| Crystal | Space group | Method | Result |
|---|---|---|---|
| MgZrSe₂ | #194 | DFT-r2SCAN | formation energy -1.43 eV/atom |
| AgMoF₆ | #132 | r2SCAN+U | formation energy -2.31 eV/atom |
| Mn4ON2 | P42/nmc | DFT-r2SCAN | calculated band gap 0.52 eV |
| PrOs₄B₄ | #137 | DFT-PBE | shear modulus 103 GPa; Young's modulus 273 GPa |
| Mn₂Fe₂PdZn | #8 | DFT-r2SCAN | density 8.13 g/cm³; energy above competing phases 118 meV/atom; cohesive energy 3.66 eV/atom; states at Fermi level 0.48 per eV per atom |
| BaCuO₂ | #63 | r2SCAN+rVV10 | density 6.07 g/cm³; cohesive energy 4.91 eV/atom |
| K₂CmF₆ | #71 | DFT-r2SCAN | formation energy -3.38 eV/atom |
| KCuSiAs₂ | #119 | r2SCAN+rVV10 | volume 21.2 Å³/atom |